Simulation summary

indium phosphide, Cl_i diffusion, q = +1
functional: r2SCAN meta-GGA
migration energy (Em) for three-dimensional transport: 1.12 eV

hexagonal boron nitride (space group No. 194), P_i diffusion, q = -1
functional: r2SCAN meta-GGA
migration energy in the (0 0 1) plane: 0.58 eV

zinc selenide, vacancy-mediated tin diffusion on the zinc sublattice, q = 0
functional: r2SCAN meta-GGA
migration energy (Em) for three-dimensional transport: 1.34 eV
maximum E_saddle among steps that move the dopant: 1.27 eV

Ga2O3 (space group C2/m), S migration by the interstitial mechanism, β-phase, charge +2
functional: HSE06 hybrid DFT
migration energy barrier along the [0 1 0] direction: 0.85 eV